Calculated properties

Nb$_2$Te$_2$S [P2$_1$/m, monoclinic] / PBEsol with the coupling to phonons, with spin-orbit coupling / Sommerfeld constant γ calculated with spin-orbit interaction 7.45 mJ/(mol K²)
Sc$_6$OsBi$_2$ [P$\bar{6}$2m, hexagonal] / PBEsol with the coupling to phonons, with spin-orbit coupling / Sommerfeld constant γ calculated with spin-orbit interaction 30.33 mJ/(mol K²)